RbK2ReO4 in I-4, tetragonal, +0.8% biaxial strain in the (001) plane / DFT-PBEsol (remark: without LO-TO splitting) / highest Γ-point phonon frequency: 848 cm-1